Task: estimate the HISS result for MgS$_2$O$_7$ (P$\bar{1}$).
Answer: calculated widest gap near the Fermi level 9.277 eV and calculated gap between filled and empty levels 9.277 eV

Q: What does LDA give for a S-for-P substitution ($\mathrm{S_{P}}$) in ZnGePAs (I2$_1$2$_1$2$_1$) (1 out of 8)?
A: The calculated widest gap near the Fermi level is 0.393 eV and the calculated gap between filled and empty levels is 0.000 eV.